Zn2GeSiN4 (I-4) by mBJ => theoretical band-gap energy 3.54 eV
NaCaSb (F-43m) by HSE06 => theoretical band-gap energy 2.20 eV
Sr3Ag2Mg2P4 (P-3m1) by HSE06 => theoretical band-gap energy 0.86 eV
ordered Al<sub>0.75</sub>Ga<sub>0.25</sub>O (P1), under uniaxial strain of +2.4% in the [001] direction by HSE06 => theoretical band-gap energy 3.29 eV